Simulation summary

According to PBE, cubic O3PbTi (relaxed from Pmmm) has a total-energy difference E − E_Pm-3m of -0.01 meV atom⁻¹.